First-principles data

compound  theory  remark  segregation energy, E$_{seg}$, with respect to the most stable bulk site in Cu (negative for attraction) [eV]
GB diffusion of Fe in the Σ5 (310)[001] symmetric tilt GB of fcc Cu  DFT-r2SCAN  this method missed its lab check  -0.27